First-principles data

With HSE06 hybrid DFT, we obtain for MoPtGe (P21/m) an atomic volume of 15.2 Å^3/atom.

Calculations on Sn2GePb5 (R3m) with rev-vdW-DF2 yield a formation energy per atom of 0.24 eV per atom.

With r2SCAN meta-GGA, we obtain for Au3Se4V (P-43m, cubic) (+1.5% biaxial strain in the (110) plane, other dimensions held) a lowest Γ-point phonon frequency excluding acoustic modes (imaginary reported as negative) of 25.90 cm-1.

With optB86b-vdW, we obtain for CHf3N4V2 (P3m1, trigonal) a net magnetization of 0.10 Bohr magnetons per atom.